Cu2ZnSbS4 (I-42m) / r2SCAN meta-GGA / dip position in the reflection spectrum 520 nm / reflectance at the local minimum of the reflection spectrum 26 %
FrMnF3 (R-3m) / r2SCAN+U / number of electrons in occupied 3d states per Mn atom 5.2 / manganese 3d band centre (filled states only, valence band top at zero) -1.94 eV / number of electrons in occupied 2p states per F atom 5.8 / fluorine 2p band centre (filled states only, valence band top at zero) -3.91 eV
UPb (I4_1/amd) / r2SCAN meta-GGA / Fermi-level density of states 0.98 per eV per atom
K3TbSi2O7 (P6_3/mcm) / r2SCAN meta-GGA / Si–O nearest-neighbor distance 1.62 Å / Tb–O nearest-neighbor distance 2.26 Å / K–O nearest-neighbor distance 2.75 Å
WMo2Te4Se2 (P3m1) / r2SCAN+rVV10 / average Bader charge of W 0.70 e / average Bader charge of Mo 0.88 e / average Bader charge of Te -0.33 e / average Bader charge of Se -0.57 e
TlAlTe2 (C2/m) / r2SCAN+rVV10 / ΔH_f -0.52 eV atom⁻¹
C15H13NO (Cc) / r2SCAN+rVV10 / E_hull 137 meV per atom / cohesive energy per atom 5.23 eV atom⁻¹ / crystal density 1.38 g/cm^3
TiFePtZn (F-43m) / r2SCAN meta-GGA / mean atomic volume 14.0 Å³ per atom
Ra2CdB6O12 (R-3) / r2SCAN meta-GGA / energy separation ΔE to the next valence band 0.05 eV
NaPtIrO6 (P-31c) / r2SCAN meta-GGA / mean atomic volume 13.0 Å³ per atom
BaRhZn2In (P4/mmm) / r2SCAN meta-GGA / Ba 5d partial density of states at the Fermi level per eV per Ba atom 1.20 / Rh 4d partial density of states at the Fermi level per eV per Rh atom 0.38 / Zn 3d partial density of states at the Fermi level per eV per Zn atom 0.007 / In 5s partial density of states at the Fermi level per eV per In atom 0.015 / In 5p partial density of states at the Fermi level per eV per In atom 0.44
C12H10Cl2CuN2O5 (P-1) / r2SCAN+rVV10 / ΔH_f -0.44 eV atom⁻¹